crystal, symmetry, system, method, eQV_zz/h at the ⁷⁵As nucleus [MHz], ∫(ρ↑ − ρ↓) dV over the atom's Voronoi cell [electrons]
zinc-blende GaAs, F-43m, "Mn on Ga's site, charge 0, spin 2, about C3v symmetry, nucleus: As with 3 Ga at 2.43 to 2.44 Å and 1 Mn at 2.52 Å, 2.52 Å from the atom with the most spin", r²SCAN on HSE06 geometries, -28.4, -0.102